First-principles data

Formula, Case, Theory, Remark, Energy relative to rutile [meV per formula unit]
α-PbO2-type TiO2 supercell of 8 formula units with 1 Ti replaced by Sc and another 1 by Sb, "lowest arrangement found, stress-free", r²SCAN+rVV10, this method missed its lab check; these methods wrongly put other TiO2 phases below rutile; the α-PbO2-type cell's phonons weren't tested, -20.7
defective TiO2 (structure type α-PbO2) with 1 O missing and 2 Ti substituted by B in 8 f.u., "lowest arrangement found, stress-free", PBEsol, the same calculation in r2SCAN+rVV10 missed its lab check; the rutile cell is probably only metastable; the α-PbO2-type cell is probably only metastable; the α-PbO2-type cell is partly reconstructed; these methods wrongly put other TiO2 phases below rutile; the α-PbO2-type cell's phonons weren't tested, -59.2